Calculated properties

## Cd5 Hg1 S5 Se1 in Cm
PET-OMat-S+D3(BJ) (machine-learned potential) results
energy of formation: -0.58 eV per atom

## Ca2 Ge1 S8 Sn1 Sr4 in C2/m
mBEEF results
remark: doubtful: it includes the strain energy of another functional's geometry
energy of formation: -1.82 eV per atom